When a free-standing (101) film of 6 cation layers cut from tetragonal (P42/nmc) ZrO2 (indexed on a 3.6 × 3.6 × 5.2 Å cell, bare, doped with 2 Sm for Zr and 1 O vacancy per 45 Å² cell, dopants in the outermost cation layer) is calculated with LDA on r²SCAN+rVV10 geometries (remark: not checked against measurements), the E<sub>sol</sub>, Sm from bixbyite Sm<sub>2</sub>O<sub>3</sub>, monoclinic ZrO<sub>2</sub> given off is -0.820 eV per Sm and the change in vacuum-level offset upon doping (face nearer the dopants minus far face) is -0.59 eV.